Crystal; Case; Functional; Remark; Energy relative to bulk rutile (P42/mnm) and free NH₃ and H₂O at 0 K [meV per cation]
unsupported ultrathin film of rutile-phase TiO₂ (P42/mnm) consisting of 4 cation planes parallel to (110); 2×1 cell, with 1 × (3 O replaced by 2 N) on each face per 38 Å² cell; r²SCAN+rVV10; "not checked against measurements; these methods wrongly put other TiO2 phases below rutile"; 868.6